{"formula": "In2AlGa5", "sg": "Fmmm", "case": "Hg substituting for Ga (12-fold site), 5% Hg", "xc": "PBE", "average DOS within approximately ±0.4 eV of the Fermi level [states/eV per atom]": 0.405}
{"formula": "LiAg2Ga", "sg": "Fm-3m", "case": "Si_{Ga} center, substituted fraction x = 1/8", "xc": "vdW-DF", "average DOS within approximately ±0.4 eV of the Fermi level [states/eV per atom]": 0.265}
{"formula": "Th3Au4", "sg": "R-3", "xc": "r2SCAN+D3(BJ)-ATM", "average DOS within approximately ±0.4 eV of the Fermi level [states/eV per atom]": 0.882}
{"formula": "tetrataenite (NiFe)", "case": "neutral V_{Ni} center, cell size N_atoms = 32", "xc": "r²SCAN", "average DOS within approximately ±0.4 eV of the Fermi level [states/eV per atom]": 0.595, "spin polarisation in the vicinity of the Fermi level [%]": -57.45, "total magnetic moment per cell [μB]": 55.48, "maximum site-projected spin moment [μB]": 2.931}